| Crystal | Symmetry | System | Method | Remark | Result |
|---|---|---|---|---|---|
| Mg2SeTe | Cm | Sb substituting for Se (site 2 of 2), 1 in 12 | HSE06 | - | unit cell dimension a 14.67 Å; lattice parameter b 4.429 Å; lattice constant c 7.566 Å; mean dopant-site bond length (CN = 4) 2.809 Å; change in average atomic volume 1.176 % |
| (1 1 0) Y8C4Bi surface | C2/m | 3.5 Å film | PBEsol | - | work function 2.46 eV |
| (11-20) Ga4NP2Sb surface | P3m1 | 9.5 Å film | HSE06 | doubtful: it includes the strain energy of another functional's geometry | surface formation energy -0.04 J/m² |
| B2 NiAl | Pm-3m | Ru substituting for Ni, 1 in 16 | LDA | - | DOS within ~0.4 eV of E_F 0.438 states/eV per atom |
| (1 0 0) Rb2MgClBr3 surface | Immm | 12.5 Å film | PET-OMAD-S (machine-learned potential) | - | surface formation energy 0.19 J/m² |
| ScIrO4 | P2_1/c | Pd_{Ir}, 1 in 8 | r2SCAN | - | unit cell dimension a 7.383 Å; lattice parameter b 5.121 Å; lattice constant c 7.174 Å; mean dopant-site bond length (CN = 6) 2.006 Å; change in average atomic volume 0.035 % |
| (1 0 0) MgPt2In surface | I4/mmm | 8.3 Å film | PBEsol | - | surface formation energy 1.35 J/m² |
| (1 0 0) LaFeSi2 surface | Cmcm | 4.1 Å film | BEEF-vdW | - | DOS within ~0.2 eV of E_F 0.879 states/eV per atom |
| AgRh3Pt5 | Fmm2 | - | PBEsol | - | DOS within ~0.4 eV of E_F 1.577 states/eV per atom; polycrystalline shear modulus in the Voigt-Reuss-Hill approximation 93.25 GPa; VRH-averaged elastic modulus E 250.3 GPa; highest Γ-point phonon frequency of the simulation cell 203.5 cm⁻¹; ΔH_mix relative to Rh4Pt5 (I4/mmm) and Ag4Pt5 (I4/mmm) 58.69 meV atom⁻¹; polycrystalline Poisson's ratio ν (Hill average) 0.342 |
| (1 1 0) YLuS3 surface | Cmcm | 10.7 Å film | r2SCAN | - | surface formation energy 1.09 J/m² |
| (11-20) MgV4GaC2 surface | P-6m2 | 4.4 Å film | HSEsol | - | DOS within ~0.2 eV of E_F 0.482 states/eV per atom |
| La6Ge2AsTe3 | P-1 | - | r2SCAN | - | unit cell dimension a 4.489 Å; lattice parameter b 9.100 Å; lattice constant c 10.15 Å |
| Ta4Mo3Ir | Pmmm | v_{Ta} (q = 0) (next to 2 Ir and 6 Mo), 32-atom cell | PBEsol | - | DOS within ~0.4 eV of E_F 0.670 states/eV per atom |
| GaAl3N2As2 | Pm | v_{Ga} (q = 0), 32-atom cell | HSE06 | - | DOS within ~0.4 eV of E_F 0.151 states/eV per atom |
| ZnSb2 | P21/c | (001) surface, 8.6 Å film | HSE06 | - | conduction band minimum below the vacuum level 3.65 eV |
| Ca2Mg4Zn | - | (0001) film, about 15 Å thick (on the ordered crystal's own axes), with Ag for the outermost Mg | HSE06 | - | work function 3.91 eV |